Calculated properties

We ran r²SCAN on Ca₃In₃Ga (#12) and found that its principal EFG component V_zz at the Ga site is -1.83 ×10²¹ V/m², its EFG asymmetry parameter η at the Ga site is 0.80, its magnitude of C_Q(Ga) is 7.57 MHz and its highest-frequency Ga NQR line is 4.17 MHz.

We ran r2SCAN+rVV10 on Rb3Tm2Cu4Br13 (Pn-3) and found that its B/G ratio is 3.05, its compressional wave velocity is 2.80 km s⁻¹, its transverse acoustic velocity is 1.33 km s⁻¹, its mean acoustic wave velocity is 1.50 km s⁻¹, its Debye temperature θ_D is 145 K and its glass limit of κ_lat is 0.32 W/m·K.